Simulation summary

Compound; Space group; Case; Functional; net spin moment [μB/atom]
Ni3Pt2Ag; Cm; with the lattice vectors of Ru3Pt2Ag; GAM; 0.5